DFT results

Sr3Ta4O12 in No. 229
functional: DFT (r2SCAN)
magnetic moment: 0.00 μB per atom

In3CrO6 in No. 148
functional: DFT (r2SCAN)
density: 6.69 g/cm^3
ΔE vs. competing phases: 17 meV per atom
cohesion energy: 4.75 eV per atom